We ran rev-vdW-DF2 on the band of the Si-O stretch of O bonded to Hf and Si (mixed with the Hf-O stretch of O bonded to Hf and Si; one mode per cell) at the reacting site before the step O-Hf(OMe)3* + H2S → O-Hf(OMe)2(SH)* + MeOH (earlier: Hf(OMe)4 monomer binds at O-H and loses OMe as MeOH) on (101)-oriented alpha-cristobalite SiO2 with 4.9 Q3 Si-OH surface sites per nm² (slab model with a cell area of 1.6 nm²) and found that its mean length of the stretching bonds is 1.616 Å.